MS-B86bl gives the (100) surface of Ta5Au [Cmmm] (6.9 Å film) (remark: doubtful: it includes the strain energy of another functional's geometry) a surface energy σ of 2.73 J/m².
r²SCAN+rVV10 gives Ti at the Ta position in copper(II) tantalate [Imm2] (substituted fraction x = 1/8) (remark: doubtful: it includes the strain energy of another functional's geometry) an energy of substitution of 1.70 eV.
r²SCAN+D3(BJ) gives Rh at the Cu position (site 1 of 2) in kesterite CZGeS [I-4] (substituted fraction x = 1/10) an energy of substitution of 1.69 eV.
PET-MAD-S 1.6 (machine-learned potential) gives the RbPdF6 (11-20) surface [R-3m] (11.6 Å slab) a surface energy σ of 0.14 J/m².
DFT-HSE06 predicts that the IrPtGe2 (001) surface [P21/m] (12.4 Å slab) has a WF of 4.45 eV.
DFT-HSE06 gives the (100) surface of HfMn2P2 [I4/mmm] (3.8 Å film) a computed band gap Eg of 0.00 eV.
DFT-PBEsol predicts that Ti13Mo13Si2C24 [P1] (far pair) (remark: doubtful: the cells may differ in a second way, such as a distortion that only some of them made, so their differences needn't come from the stated change) has a D(E) averaged from about 0.4 eV below to about 0.4 eV above EF of 0.132 states/eV per atom.
DFT-PBEsol gives Zn substituting for Cu in K4Cu2SbBi [Amm2] (1 in 8) (remark: doubtful) an energy of substitution of 0.13 eV.